Simulation summary

crystal  space group  theory  excess enthalpy over a mechanical mixture of P63mc BP and P63mc BSb [meV per atom]
orthorhombic B3Sb2P  Cmc2_1, no. 36  PET-OMat-S+D3(BJ) (machine-learned potential)  31.45